H4SnN2F2 (#12); DFT (r2SCAN) (remark: doubtful: it includes the strain energy of another functional's geometry); heat of formation -1.10 eV/atom
KTiZrSnO6 (Cm); DFT-LDA (remark: doubtful: it includes the strain energy of another functional's geometry); heat of formation -2.58 eV/atom